| compound | symmetry | theory | result |
|---|---|---|---|
| W₂V₃B₄C₃(101̄2) | P6̄m2 | r2SCAN | γ_surf 3.22 J m-2 |
| Ti2TaC | C2/m | r2SCAN | ΔHf -0.49 eV atom⁻¹ |